Calculations on perovskite-phase SrTiO$_3$ with Ca occupying 4 of the Sr sites in 8 formula units (one quasi-random cell, (001) film at -1% biaxial strain, space group Pm) with DFT-PBEsol (remark: not checked against measurements; for one orientation of the dopants) yield an in-plane stress (σ$_{xx}$ + σ$_{yy}$)/2 (tensile positive) of -2.1 GPa.
Calculations on perovskite-phase SrTiO$_3$ with Ca occupying 4 of the Sr sites in 8 formula units (one quasi-random cell, (001) film clamped to the lattice of SrMoO3, space group Pm) with r2SCAN+rVV10 (remark: not checked against measurements; for one orientation of the dopants) yield an in-plane stress (σ$_{xx}$ + σ$_{yy}$)/2 (tensile positive) of 4.4 GPa and a biaxial strain (positive = tensile) of 2.42 %.
Calculations on perovskite-phase SrTiO$_3$ with Ca occupying 4 of the Sr sites in 8 formula units (single quasirandom supercell, space group P1, (110) film with in-plane lattice fixed to that of SrRuO$_3$) with r2SCAN+rVV10 (remark: not checked against measurements; functionals give different space groups; for one orientation of the dopants) yield an in-plane stress (σ$_{xx}$ + σ$_{yy}$)/2 (tensile positive) of 4.2 GPa and a biaxial strain (positive = tensile) of 1.09 %.